Computed values

RPBE gives diffusion of Re along the (11-22)[1-100] symmetric tilt GB in hcp Ru (remark: the same calculation in r2SCAN missed its lab check) a segregation energy referenced to the solute's lowest-energy site in bulk Ru (negative values favor segregation) of -0.04 eV.